First-principles data

PBEsol on HSE06 geometries gives the Va_{N}-C_{N} complex in hexagonal boron nitride (at the measured lattice, charge +1, spin 1/2, about Cs symmetry, nucleus: N with 3 B at 1.41 to 1.47 Å, 2.48 Å from the atom with the most spin) an isotropic ¹⁴N hyperfine coupling a of 0.85 MHz, an axial ¹⁴N hyperfine coupling b (A∥ = a + 2b) of 2.64 MHz, a quadrupole coupling eQVzz/h of ¹⁴N of -0.82 MHz and a net spin on the atom (in its Voronoi cell) of 0.050 electrons. hybrid DFT (HSE06) gives Sc on Al's site next to interstitial N in wurtzite AlN in P63mc (charge +1, spin 1, about Cs symmetry, nucleus: N with 4 Al at 1.84 to 1.91 Å, 2.72 Å from the atom with the most spin, mean of 2 alike) an isotropic ¹⁴N hyperfine coupling a of 2.76 MHz, an axial ¹⁴N hyperfine coupling b (A∥ = a + 2b) of 0.89 MHz, a quadrupole coupling eQVzz/h of ¹⁴N of -0.58 MHz, a field-gradient asymmetry η of 0.61, a net spin on the atom (in its Voronoi cell) of 0.029 electrons and a net s spin on the atom (in its PAW sphere) of 0.002 electrons. r2SCAN on HSE06 geometries gives As on N's site next to Ca on Ga's site in wurtzite GaN in P63mc (charge +2, spin 1/2, about C1 symmetry, nucleus: N with 4 Ga at 1.94 to 1.97 Å, 3.28 Å from the atom with the most spin) (remark: in a test radical the isotropic part was over 25% off the all-electron value) an isotropic ¹⁴N hyperfine coupling a of 10.7 MHz and an axial ¹⁴N hyperfine coupling b (A∥ = a + 2b) of 3.53 MHz.